{"compound": "AsLi7N4", "space_group": "P4_2/nmc, No. 137", "method": "r2SCAN", "average Bader volume of Li [Å3]": 3.0, "average Bader volume of As [Å3]": 9.8, "average Bader volume of N [Å3]": 19.4}
{"compound": "RuZr5", "space_group": "P4/mmm, No. 123", "method": "r2SCAN", "average Bader volume of Zr [Å3]": 20.8, "average Bader volume of Ru [Å3]": 23.3}
{"compound": "Cu4TiZn3", "space_group": "P4/mmm, No. 123", "method": "r2SCAN", "average Bader volume of Ti [Å3]": 10.1, "average Bader volume of Cu [Å3]": 13.7, "average Bader volume of Zn [Å3]": 12.7}
{"compound": "BiCHf2", "space_group": "P6_3/mmc, No. 194", "method": "r2SCAN", "average Bader volume of Hf [Å3]": 14.0, "average Bader volume of C [Å3]": 15.0, "average Bader volume of Bi [Å3]": 29.6}
{"compound": "Ac4Br2PtRh", "space_group": "P2/m, No. 10", "method": "r²SCAN+rVV10", "average Bader volume of Ac [Å3]": 29.4, "average Bader volume of Rh [Å3]": 34.4, "average Bader volume of Pt [Å3]": 37.2, "average Bader volume of Br [Å3]": 39.6}
{"compound": "InMnPd2", "space_group": "P4/mmm, No. 123", "method": "r2SCAN", "average Bader volume of Pd [Å3]": 18.7, "average Bader volume of Mn [Å3]": 12.1, "average Bader volume of In [Å3]": 15.7}
{"compound": "AgScTe2", "space_group": "P2/m, No. 10", "method": "r²SCAN+rVV10", "average Bader volume of Ag [Å3]": 23.3, "average Bader volume of Sc [Å3]": 12.0, "average Bader volume of Te [Å3]": 39.5}
{"compound": "P4Pd4Ti2Zr", "space_group": "Pm, No. 6", "method": "r2SCAN", "average Bader volume of Zr [Å3]": 12.9, "average Bader volume of Ti [Å3]": 10.1, "average Bader volume of Pd [Å3]": 17.0, "average Bader volume of P [Å3]": 18.2}
{"compound": "y-YPS", "method": "r2SCAN", "average Bader volume of Y [Å3]": 12.7, "average Bader volume of Si [Å3]": 2.8, "average Bader volume of O [Å3]": 16.1}
{"compound": "Bi3Ca5O", "space_group": "I4/mcm, No. 140", "method": "r²SCAN+rVV10", "average Bader volume of Ca [Å3]": 15.3, "average Bader volume of Bi [Å3]": 52.7, "average Bader volume of O [Å3]": 18.1}
{"compound": "Ga2La6Mg", "space_group": "Immm, No. 71", "method": "r2SCAN", "average Bader volume of La [Å3]": 33.1, "average Bader volume of Mg [Å3]": 36.4, "average Bader volume of Ga [Å3]": 31.3}
{"compound": "P3SiZr2", "space_group": "P-4m2, No. 115", "method": "r2SCAN", "average Bader volume of Zr [Å3]": 12.8, "average Bader volume of Si [Å3]": 15.4, "average Bader volume of P [Å3]": 20.2}
{"compound": "Ge2MnO7Ra2", "space_group": "P-42_1m, No. 113", "method": "r²SCAN+U", "average Bader volume of Ra [Å3]": 28.9, "average Bader volume of Mn [Å3]": 13.2, "average Bader volume of Ge [Å3]": 8.5, "average Bader volume of O [Å3]": 17.3}
{"compound": "NiRuTe4", "space_group": "P2_1/c, No. 14", "method": "r2SCAN", "average Bader volume of Ni [Å3]": 13.4, "average Bader volume of Ru [Å3]": 17.7, "average Bader volume of Te [Å3]": 26.3}
{"compound": "NpRb2S6Sc2", "space_group": "C2/m, No. 12", "method": "r²SCAN+rVV10", "average Bader volume of Rb [Å3]": 27.9, "average Bader volume of Sc [Å3]": 10.2, "average Bader volume of Np [Å3]": 18.8, "average Bader volume of S [Å3]": 31.7}
{"compound": "Ce2NiB10", "space_group": "Pbam", "method": "r2SCAN", "average Bader volume of Ce [Å3]": 17.7, "average Bader volume of Ni [Å3]": 10.9, "average Bader volume of B [Å3]": 8.4}